First-principles data

## ScAuAgGa, (110) film, about 9 Å thick, with Li for the outermost Ag
hybrid DFT (HSE06) results
work function: 3.02 eV

## Ta-Nb-Ga compound Ta$_2$NbGa$_2$ (P4/mbm), (100) surface, film thickness 3.4 Å
DFT (r2SCAN) results
work function: 4.52 eV

## Zr$_2$TaSiC$_4$ (P3m1), (11$\bar{2}$0) surface, film thickness 8.5 Å
r2SCAN+rVV10 results
work function: 3.25 eV

## Mn2Fe3Pd3Ni2 (P4mm), (110) surface, 3.8 Å film
DFT-PBEsol results
remark: not the ground state
work function: 4.68 eV

## lanthanum ruthenium telluride (La$_3$RuTe) (C2/m), (010) surface, film thickness 4.3 Å
DFT (r2SCAN) results
work function: 2.42 eV

## Ta-Ru compound Ta$_3$Ru (Fm$\bar{3}$m), (110) surface, film thickness 9.0 Å
TASK results
work function: 4.26 eV

## IrSbAs (P2$_1$/c), (001) surface, film thickness 11.7 Å
DFT (r2SCAN) results
work function: 4.70 eV

## nickel copper tin antimonide (Ni$_6$Cu$_3$Sn$_2$Sb) (P$\bar{3}$m1), (10$\bar{1}$0) surface, film thickness 7.2 Å
DFT (r2SCAN) results
work function: 4.65 eV

## hcp Sn (P6$_3$/mmc), (11$\bar{2}$0) surface, film thickness 11.8 Å
hybrid DFT (HSE06) results
work function: 4.13 eV
experiment: Sn (white tin, I41/amd): work function = 4.4 eV

## BiTeS (C2/m), (110) surface, film thickness 16.4 Å
DFT (LDA) results
work function: 4.70 eV

## tantalum ruthenium rhodium germanide (TaRuRhGe), film with its surfaces parallel to the (100) planes, around 8 angstroms thick, outermost rhodium swapped out for platinum
vdW-DF-C09 results
work function: 4.66 eV

## scandium telluride (Sc$_2$Te), film with its surfaces parallel to the (100) planes, around 8 angstroms thick, outermost scandium swapped out for aluminum
hybrid DFT (HSE06) results
work function: 3.41 eV